formula  space group  system  theory  remark  specific surface energy [J m-2]
Fe₈Co₃Au(001) surface  P4/mmm  -  DFT (r2SCAN)  -  1.5
Gd₂Ni₂O₇(110) surface  Fd-3m  -  DFT (r2SCAN)  may be polar  1.3
ScPdZn(001) surface  Cmcm  -  DFT (r2SCAN)  -  1.5
LiMoOBr₂F₃(01-2) surface  P-1  -  r2SCAN+rVV10  perhaps lowered by a distortion  0.2
Cs3Nb2SbO6F6  P2/c  (010) surface  DFT (r2SCAN)  -  0.3
WMoSe₂S₂(11-28) surface  P-6m2  -  r2SCAN+rVV10  -  1.2
Mg₅In₆(120) surface  C2/m  -  DFT (r2SCAN)  -  0.5
NbMoGeSi₃(101) surface  P4mm  -  DFT (r2SCAN)  -  2.0
WSi(11-20) surface  P-6m2  -  DFT (r2SCAN)  -  2.6
GaSiPN₄(010) surface  Cc  -  DFT (r2SCAN)  -  2.8
BaPd₅Sb₄(100) surface  P4/n  -  DFT (r2SCAN)  -  0.6
Si5C2N4  Cm  (13-3) surface  DFT (r2SCAN)  -  2.8
C₇H₁₂(120) surface  P-1  -  r2SCAN+rVV10  -  0.1
SrOs3RhB4  P-1  (100) surface  DFT (r2SCAN)  -  2.0
WNiB₂(11-2) surface  C2/m  ISPIN = 1  DFT (r2SCAN)  -  2.3
Cr₃C₂N(10-10) surface  P-62m  ISPIN = 1  DFT (r2SCAN)  -  3.6
Mg₂Cd₈Sb₃As₁₇(22-5) surface  C2  -  r2SCAN+rVV10  may be polar  0.7
ScMnCo₂Si₂(101) surface  P2₁/m  -  DFT (r2SCAN)  -  1.6
(BF₃)(SOClF)(CF₄)₂(111) surface  P1  -  r2SCAN+D4  -  0.1
YbNiSi2  Cmcm  (131) surface, no spin  DFT (r2SCAN)  -  1.4
rock-salt germanium(II) telluride(111) surface  -  -  DFT (r2SCAN)  perhaps lowered by a distortion  0.2
LaBiTe3  R3m  (11-20) surface  r2SCAN+rVV10  -  0.6
β-tellurium(VI) oxide(11-20) surface  -  -  DFT (r2SCAN)  -  1.4
OsIr3Al4  P4/mmm  (201) surface  DFT (r2SCAN)  -  2.5
La₁₂Ni₅Bi(011) surface  Immm  ISPIN = 1  DFT (r2SCAN)  -  0.8
HgS₂(511) surface  Pa-3  -  DFT (r2SCAN)  -  0.2
Ag₂PdO₃(11-20) surface  P6₃cm  -  DFT (r2SCAN)  -  0.8
Na₂BiSbS₄(121) surface  P2₁/m  -  DFT (r2SCAN)  -  0.3
Be₂SiTe₄(001) surface  I-4  -  r2SCAN+rVV10  -  0.6
Si₂TeS₃(10-1) surface  C2  -  r2SCAN+rVV10  -  0.7
Fe₈Co₃Ni(001) surface  P4/mmm  -  DFT (r2SCAN)  -  2.7
KCuO2  Pmmm  (110) surface  DFT (r2SCAN)  -  0.4